Q: What does DFT (LDA) give for Bi1 C2 Pb3 Y8 (Amm2)?
A: The density of states within about 0.4 eV of the Fermi energy is 0.475 states/eV per atom.

Q: What does DFT-HSE06 give for Ti9O17 (P-1) (-1% biaxial strain in the (010) plane) (remark: doubtful: the cells may differ in a second way, such as a distortion that only some of them made, so their differences needn't come from the stated change)?
A: The density of states within about 0.4 eV of the Fermi energy is 0.288 states/eV per atom, the energy difference ΔE with respect to the unstrained lattice is 4.260 meV/atom and the average in-plane stress (σxx + σyy)/2 (tensile > 0) is -2.511 GPa.